Task: estimate the PBEsol ΔSCF on HSE06 geometries result for an O atom (bonded to 3 Al at 1.73 to 2.01 Å; 1.4 Å from the defect's centre; 2.3 Å into the amorphous Al2O3 from the interface) at an O vacancy with added 2 H (charge +2; 1.4 Å into the amorphous Al2O3 from the interface) in a stack of a-Al<sub>2</sub>O<sub>3</sub> on a-InGaZn<sub>4</sub>O<sub>7</sub> (remark: atoms' shifts narrowly missed their lab check; one small model of the interface; includes a wider rearrangement of the stack).
Answer: core-level O 1s binding-energy shift (relative to the mean line inside the amorphous Al2O3 without the defect) 0.54 eV, initial-state part of the O 1s shift (relative to the mean line inside the amorphous Al2O3 without the defect) 0.65 eV and final-state (screening) part of the O 1s shift (relative to the mean line inside the amorphous Al2O3 without the defect) -0.11 eV

Task: estimate the r2SCAN+rVV10 with HSE06 band edges result for Mo<sub>i</sub> in orthorhombic Sb<sub>2</sub>Se<sub>3</sub> (remark: a lower state may be missing; less sure for a partly filled d or f shell; a charge may not be stable).
Answer: transition level above valence band (-3/-4) 1.23 eV and transition level below conduction band (-3/-4) 0.18 eV

Q: What does DFT (PBEsol) give for the band of the O-H stretch of OH bonded to Ga and In (one mode per cell) at the reacting site after the step O-H* + O-HfCl3* → (O)2HfCl2* + HCl (earlier: HfCl4 binds at O-H and loses Cl as HCl) on amorphous InGaZnO4 with 6.9 OH per nm² (1.2 nm² cell) (remark: such values missed their lab check in r2SCAN+rVV10; one small patch, and a learned potential made the glass; the product may have lower forms)?
A: The harmonic wavenumber is 3691 cm-1.

Task: estimate the HSE06 hybrid DFT result for the O<sub>i</sub>–Zr<sub>Si</sub> center in α-quartz SiO<sub>2</sub> (net spin 0 μB at charge 0 and 1 μB at charge -1) (remark: a lower electronic state was found; such values missed their lab check).
Answer: relaxation energy (charge 0, from the geometry of charge -1) 2.80 eV, Huang Rhys factor (charge 0, from the geometry of charge -1) 63, effective phonon energy (charge 0, along the 0/-1 configuration coordinate) 41 meV, effective phonon energy (charge -1, along the 0/-1 configuration coordinate) 49 meV and emission width at 0 K (hole capture at charge -1) 0.66 eV

Q: What does ωB97X-D3(BJ) give for the transition state of the gas-phase protolysis WH2Cp2 + CH3CH2OH → WH(CH3CH2O)Cp2 + H2 (singlet path)?
A: The magnitude of the imaginary frequency is 1368 cm-1, the W-H distance (additional bond between the two reactants) is 2.41 Å, the W-H Mayer bond order (additional bond between the two reactants) is 0.12 and the total Hirshfeld charge on the first reactant's atoms is 0.25 e.

Q: What does HSE06 hybrid DFT give for the Cu<sub>i</sub>–Ca<sub>Al</sub> center in α-Al<sub>2</sub>O<sub>3</sub> [No. 167] (charge +2, spin 1, about C1 symmetry, nucleus: O with 1 Cu at 1.92 Å and 4 Al at 1.95 to 2.11 Å, 1.92 Å from the atom with the most spin)?
A: The isotropic ¹⁷O hyperfine coupling a is -19.0 MHz, the axial ¹⁷O hyperfine coupling b (A∥ = a + 2b) is -15.3 MHz, the quadrupole coupling eQVzz/h of ¹⁷O is -3.65 MHz, the field-gradient asymmetry η is 0.80, the net spin on the atom (in its Voronoi cell) is 0.162 electrons and the net s spin on the atom (in its PAW sphere) is 0.006 electrons.

Q: What does r2SCAN meta-GGA give for a Zn atom (bonded to 4 O; 2.93 Å from the defect) at interstitial H (charge +1; as a hydroxyl; nearest metals Zn at 2.2 Å, Ga at 2.5 Å, Zn at 2.5 Å, Zn at 2.9 Å and Ga at 3.0 Å) in amorphous oxide of Ga and Zn in the atomic ratio 1:2 (remark: not checked against measurements; a learned potential made the glass; without the cell's charged background, about 0.2 eV higher per unit of positive charge; with the core hole its sign may differ)?
A: The initial-state Zn 1s binding-energy shift (relative to its element's mean in the defect-free film) is 0.42 eV and the initial-state Zn 1s binding-energy shift (relative to the same atom without the defect) is 0.12 eV.

Q: What does r2SCAN+rVV10 give for bare Nb(110) following fluorine adsorption, 3.3 × 10¹⁴ cm⁻² F added (0.92 nm² cell) (remark: this method missed its lab check on level shifts)?
A: The work function is 4.47 eV and the change in work function from the unmodified surface is -0.22 eV.

Q: What does r2SCAN meta-GGA give for Cu_i at the Frank partial (vacancy type) in Si [No. 227] (Burgers vector 1/3⟨111⟩, line along ⟨110⟩, fault plane (111), core structure: 5/7 ring, with every atom fourfold, one defect per 15.4 Å of line)?
A: The distance from Cu to its nearest atom (in the bulk, charge +1) is 2.42 Å and the Löwdin charge of Cu (in the bulk, charge +1) is 0.88 e.

Q: What does r2SCAN+rVV10//rev-vdW-DF2 give for atomic Si adsorbed on Si-terminated C54-TiSi2(111) precovered with 8.8 Si per nm² (1.82 nm² cell) (remark: the same calculation in rev-vdW-DF2 missed its lab check on clean surfaces; the surface itself rearranges; the search may have missed a lower arrangement of the layer; the clean surface's cell may differ in width)?
A: The change in adsorption energy from the clean surface (positive if weaker) is -0.21 eV.

Task: estimate the r2SCAN+rVV10//rev-vdW-DF2 result for SiH<sub>3</sub>Cl adsorbed on silicon-terminated NbSi<sub>2</sub>(10-12) after deposition of 13.7 at./nm² of silicon (1.53 nm² cell) (remark: the same calculation in rev-vdW-DF2 missed its lab check on clean surfaces; the layer has a lower arrangement that the search missed).
Answer: adsorption energy (negative if bound) -0.38 eV

Task: estimate the r2SCAN meta-GGA result for Te<sub>P</sub> in cubic GaP (charge +1).
Answer: Bader charge of Ga (mean over 4 atoms 2.6 Å from the defect's centre) 0.76 e and Bader charge of P (mean over 11 atoms 3.9 Å from the defect's centre) -0.79 e

Task: estimate the PBE0-D3(BJ)/SMD//B3LYP-D4 result for aqueous Si-Ge scission with OH⁻ as the etching species (SiH<sub>2</sub>(GeH<sub>3</sub>)-GeH<sub>3</sub> cluster for SiGe) (4 further explicit waters, etchant at 1 mol/L, associative path) (remark: this method missed its lab check; no saddle was found, so a constrained structure stands in for it).
Answer: Gibbs energy of the second transition state relative to the separated reactants (Si-Ge breaks, 25 °C) 47.5 kJ/mol

Task: estimate the r2SCAN+rVV10 result for Al-on-Si substitution at the coincidence heterointerface of Pnma NiSi(010) and bilayer graphene (BLG) (one solute atom per 1.13 nm², matched at 4:21 surface cells, rotated by 12.6°, graphene strained by 2.4% and 1%) (remark: not checked against measurements; an idealized interface, with no sites tried inside the graphene).
Answer: free-surface segregation energy from a substitutional site in bulk NiSi (negative if bound) (solute on the NiSi fracture surface) -0.39 eV

Task: estimate the r2SCAN+rVV10 on rescaled rev-vdW-DF2 geometries result for diffusion of subsurface O toward the Si-terminated tetragonal MoSi<sub>2</sub>(112) surface (the most weakly bound atom of an adsorbed layer of 9.7 O atoms/nm² (8 per cell), with the others left on the surface, from its most stable site up to 2.15 Å deep to that on the surface) (remark: not checked against measurements; the layer reconstructs the surface, and other reconstructions may be lower; a whole plane shifted sideways, so it may depend on the slab's size; metastable, as a structure with a displaced host atom lies over 1 eV lower).
Answer: overall barrier (without zero-point energy) 0.42 eV

Q: What does PBEsol on rescaled r2SCAN geometries give for (111) cleavage with Re replacing Co atoms at the fracture plane in CoSi<sub>2</sub> [No. 225] (fluorite-type structure, 2.05 Re per nm² or 1 per 4 primitive cells of the plane, neutral cell, cut between atomic planes 1.53 Å apart, with Si outermost on both sides) (remark: not checked against measurements)?
A: The change in the rigid work of separation per Re atom (from the pure crystal's) is -0.42 eV, the peak traction (in rigid separation, estimated at r2SCAN's peak opening) is 28.0 GPa and the relative change in the peak traction (from the pure crystal's, estimated at r2SCAN's peak opening) is -3.9 %.

Q: What does HSE06 on r2SCAN geometries give for an In atom (bonded to 6 O; 3.76 Å from the defect) at an O vacancy with one H 3.9 Å away (charge -1; as H on metal; the missing O was bonded to 2 Ga and 1 Zn; the metals nearest to the vacant site are Ga at 1.3 Å, Ga at 2.1 Å, In at 2.1 Å, Ga at 3.3 Å and Ga at 3.4 Å) in amorphous In-Ga-Zn oxide (In:Ga:Zn = 1:2:1) (remark: such values missed their lab check, which had only other elements; a learned potential made the glass; metals trap two of the electrons, and in HSE06 such forms are almost never as stable as charge +1)?
A: The quadrupole coupling C_Q of ¹¹⁵In is 235 MHz.

Task: estimate the r2SCAN ΔSCF result for an In atom (with a share of the trapped electrons; neighbours O at 2.07, 2.12, 2.21 and 2.25 Å; nearest metal Zn at 2.87 Å; 2.32 Å from the defect) at an O vacancy holding one H (charge -1; as H on metal; the missing O was bonded to 3 In and 1 Zn; nearest metals In at 2.2 Å, In at 2.2 Å, Zn at 2.3 Å, In at 2.3 Å and In at 3.1 Å) in amorphous oxide of In and Zn in the atomic ratio 1:2 (remark: not checked against measurements; a learned potential made the glass; it may ionize in a larger cell; metals trap two of the electrons, and in HSE06 such forms are almost never as stable as charge +1; without the cell's charged background, about 0.2 eV higher per unit of positive charge).
Answer: core-level In 3d binding-energy shift (relative to its element's mean in the defect-free film) -0.53 eV

Task: estimate the r2SCAN on HSE06 geometries result for the v<sub>O</sub>–W<sub>Hf</sub> center in ZrHfO<sub>4</sub> [No. 7] (polar orthorhombic phase, Hf and Zr in alternate (001) planes, charge +3, spin 1/2, on the O site with 2 Hf and 2 Zr at a mean 2.19 Å, about C1 symmetry).
Answer: net spin on all the Hf atoms 0.01 electrons, net spin on all the O atoms 0.23 electrons, net spin on all the W atoms 0.70 electrons and net spin on all the Zr atoms 0.05 electrons

Q: What does B2GP-PLYP-D3(BJ)//ωB97X-D3(BJ) give for the gas-phase ion-pair formation e⁻ + Nb(iPr)Cl4 → Nb(iPr)Cl3⁺ + Cl⁻ + e⁻ (remark: not checked against measurements)?
A: The thermochemical threshold energy at 0 K is 6.74 eV.

Q: What does HSE06 + one-dimensional multiphonon theory give for Ag<sub>Ti</sub> in antiferrodistortive TiSrO<sub>3</sub> (net spin 1 μB at charge 0 and 2 μB at charge -1) (remark: one charge is never the lowest (negative U); the carrier changes its orbital on the way; depends on the cell's size; may include a distortion of the host itself; depends on where the coupling is taken; such values missed their lab check badly, and real capture can be far faster)?
A: The direct multiphonon capture cross-section at 300 K (electron capture at charge 0) is 1.1e-19 cm², the direct multiphonon capture cross-section at 150 K (electron capture at charge 0) is 3.5e-20 cm², the direct multiphonon capture cross-section at 450 K (electron capture at charge 0) is 3.7e-19 cm², the direct multiphonon capture coefficient at 300 K (electron capture at charge 0) is 1.3e-12 cm³/s and the activation energy of the capture cross-section near 300 K (electron capture at charge 0) is 0.07 eV.

Task: estimate the HSE06 hybrid DFT result for Nb on Ga's site in GaAl3P4 [P-43m] (an ordered alloy).
Answer: emission width at 300 K (electron capture at charge +1) 0.24 eV

Task: estimate the DD-r2SCAN result for the Sn<sub>Hf</sub>–Lu<sub>Hf</sub> center in monoclinic HfO<sub>2</sub> [No. 14] (in its lowest form at each charge) (remark: the supercell may bias an open shell's anisotropy; not checked against measurements).
Answer: lowest principal value of the elastic dipole (positive if it expands the crystal) (charge 0) 4.0 eV, middle principal value of the elastic dipole (positive if it expands the crystal) (charge 0) 11.6 eV and highest principal value of the elastic dipole (positive if it expands the crystal) (charge 0) 13.8 eV

Q: What does r2SCAN+rVV10 give for the reaction Zr(THF)2* + 4 F* → ZrF4(THF)2(g) at the added Zr atom (originally bonded to 6 F) on β-ZrF<sub>4</sub>(100) with one added ZrF<sub>4</sub> unit (1.54 nm² cell) (remark: not checked against measurements; a state may be metastable)?
A: The desorption energy of the etch product is 3.10 eV.